HfW₇ (113) (P4/mmm); r²SCAN; work function Φ: 4.37 eV
Mg₂HgSe₃ (Cc), temperature: 300; HSE06; κL,c (300 K, BTE, HSE06): 2.06 W/(m K)
wurtsalt ZnZrN₂ (112̄0) (P3m1); r2SCAN+rVV10; surface energy γ: 1.85 J m⁻²
Ni₃PtAl₄ (P4/mmm); r²SCAN; lowest principal value of ρe-ph at 300 K from the r2SCAN functional: 10.51 μΩ·cm
ordered MgSe₀.₇₅S₀.₂₅ (R3m); r²SCAN; high-frequency dielectric constant ε∞ (r2SCAN): 4.14
CdGa₄Sb₄S (R3m); r²SCAN; bulk modulus B: 54 GPa
indium(II) telluride-I; r2SCAN+rVV10; energy width of the hyperbolic regime: 0.00 eV; chroma C*: 6; perceptual lightness L*: 73.5; colour coordinate a*: -2; b* value: -6; total solar absorptance of a smooth, flat surface: 58 %
SnGeO4 (I-4); HSE06; computed minimum direct band gap: 4.76 eV
trithorium tetranitride (R3̄m); HSE06+D3; magnetic moment per atom: 0.00 μB per atom
Sr₂CuGa (R3m); phonons alone in r2SCAN, at 300 K; electronic mean free path ℓ at T = 300 K from r²SCAN, with any spin–orbit coupling correction included: 6.8 nm; resistivity due to electron-phonon scattering at 300 K: 45.97 μΩ·cm
Ti₂Nb₂C₃ (C2/m); r²SCAN; CIELAB a* − b*: -0.6
ordered Mg₀.₇₅Zn₀.₂₅Se (Pmn2₁); r2SCANh; magnetic moment per atom: 0.00 μB per atom
gallium orthovanadate (Cmcm), temperature: 300; r2SCAN+U; κL along c at 300 K (r2SCAN+U, phonon BTE): 10.95 W/(m K)
brizziite (sodium metaantimonate), temperature: 300, mass of: Na, mass: 6.9; Boltzmann equation in r2SCAN+rVV10, with Na's mass set to 6.9; off-diagonal share of the phonon thermal conductivity at 300 K from r2SCAN Boltzmann transport with one atomic species assigned a different mass: 1.56 %; 4-phonon to total scattering rate ratio τ_4ph⁻¹/τ_tot⁻¹ for heat-carrying modes with one element's mass rescaled (phonon BTE, r2SCAN, 300 K): 6.2 %; phonon mean free path at 50% cumulative lattice thermal conductivity at 300 K (BTE, r2SCAN, one element's mass changed): 50.8 nm; κL along a at 300 K (BTE, r2SCAN, one element's mass modified): 20.17 W/(m K); κl,b (300 K, BTE, r2SCAN, mass substitution on one element): 20.17 W/(m K); κL along c at 300 K (r2SCAN BTE, mass of one atomic species changed): 4.55 W/(m K)
Ti₃Si (P4₂/n); r²SCAN; average volume per atom: 16.4 Å3/atom
kesterite Ag₂ZnGeS₄ (I4̄), temperature: 300; Boltzmann equation in PET-MAD, on a structure that the potential relaxed and DFT didn't; mean LTC at 300 K (phonon Boltzmann equation, machine-learned force field): 0.674 W/(m K); κL along the highest-κL direction (BTE, MLIP, 300 K): 0.68 W/(m K); min. principal κL (300 K, BTE, MLIP): 0.67 W/(m K); lattice thermal conductivity anisotropy ratio κ_max/κ_min at 300 K (BTE, machine-learned potential): 1.02; average lattice thermal conductivity without isotope scattering at 300 K from the Boltzmann transport equation with a machine-learned interatomic potential: 0.68 W/(m K); MLIP-BTE average phonon linewidth normalized by frequency at 300 K: 4.96 %
MoOs₃ (P6₃/mmc); r2SCAN, from the Fermi surface; mean intraband plasma frequency: 6.42 eV
Mg3MnTe4 (P-4m2); r2SCANh; largest atom-resolved magnetic moment: 4.49 μB; magnetization: 0.00 T; energy by which FM order is favored over the best competing order: -32 meV per magnetic atom
LiLaSe₂ (R3̄m); r²SCAN; formation enthalpy: -1.97 eV atom⁻¹
Na₂NiS₂ (021) (Cmc2₁), NM calculation; r2SCAN+rVV10; surface energy γ: 0.60 J m⁻²
CuCrTiSe₄ (Imma); r²SCAN; largest atom-resolved magnetic moment: 2.90 μB; magnetization: 0.00 T; unsigned degree of spin polarisation at EF: 0.00 %; energy by which FM order is favored over the best competing order: -8 meV per magnetic atom
Sc₂AlN (C2/c); r²SCAN; magnetic moment per atom: 0.00 μB per atom
CaAu₆Si₂ (P4/mmm); r²SCAN; G: 22 GPa; Young's modulus: 63 GPa
Zr4WN4 (I4/m); r²SCAN; G: 151 GPa; Young's modulus: 378 GPa